First-principles data

Compound; Symmetry; System; experiment; Functional; Computed Eg [eV]
orthorhombic Au6CuIn4Pd5; Fmmm, No. 69; -; -; DFT (PBEsol); 0.00
monoclinic Fe4Pd3Pt2; C2/m, No. 12; (100) slab, d_slab = 8.0 Å; -; PBEsol+DMFT; 0.00
tetragonal N2NaTa; I-42d, No. 122; -; -; hybrid DFT (HSE06); 3.52
tetragonal Pb5S4Se; I4/m, No. 87; (100) slab, d_slab = 9.4 Å; -; hybrid DFT (HSE06); 1.65
tetragonal N5TaY4; I4, No. 79; (110) slab, d_slab = 5.3 Å; -; hybrid DFT (HSE06); 0.00
BaIn3Mg; -; (100)-oriented film, approx. thickness 7 Å, Tl instead of the outermost In; -; DFT (r2SCAN); 0.00
Ca3Mg3In2Ga; -; (10-10) film, about 14 Å thick (on the ordered crystal's own axes), with Sr for the outermost Ca; -; hybrid DFT (HSE06); 0.00
4H-AgI; -; 2D form, number of layers: 2; bulk AgI (cubic): band gap = 2.8 eV; HSE06+D3; 2.90
orthorhombic Hf2N; Pnnm, No. 58; -; -; hybrid DFT (HSE06); 0.00
monoclinic Ga6SeTe5; Cm, No. 8; 2D form, 1-layer; -; r2SCAN+D3(BJ); 1.78
Ga2AlTe4; I-42m; -; -; AM05; 0.00
monoclinic Hf4S10Zr; C2/m, No. 12; -; -; HSE06+D3; 1.91
tetragonal Ir8Nb; I4/mmm, No. 139; -; -; TASK; 0.00
Sc5SiTe4; I4/m; -; -; r2SCAN+D3(BJ)-ATM; 0.00
Ti3MoCu2; P4/mmm; (110) surface, 4.4 Å film; -; hybrid DFT (HSE06); 0.00
tetragonal Ba4Ca5Sr4; I4/m, No. 87; (101) slab, d_slab = 5.5 Å; -; DFT (PBEsol); 0.00
monoclinic CaF6Mn; C2/m, No. 12; (010) slab, d_slab = 5.7 Å; -; DFT-LDA; 1.84
orthorhombic O3VZn; Cmcm, No. 63; (010) slab, d_slab = 5.1 Å; -; DFT (PBEsol); 0.15
cubic CsLiO4Se; F-43m, No. 216; (110) slab, d_slab = 11.5 Å; -; hybrid DFT (HSE06); 5.86
tetragonal Cd2OTe; I-42d, No. 122; -; -; hybrid DFT (HSE06); 0.45
hexagonal AuCuGa2O4; P-6m2, No. 187; (11-20) slab, d_slab = 4.5 Å; -; hybrid DFT (HSE06); 1.56
rhombohedral Ba2GaIr; R3m, No. 160; -; -; hybrid DFT (HSE06); 0.00
orthorhombic Al3HfTi2Zr; Amm2, No. 38; -; -; DFT (PBEsol); 0.00
rhombohedral BiInTe2; R3m, No. 160; (11-20) slab, d_slab = 8.8 Å; -; hybrid DFT (HSE06); 1.21